Computed values

compound	space group	theory	heat of formation [eV/atom]
InBiAu2Cu	P3m1	SevenNet-0 (machine-learned potential)	0.0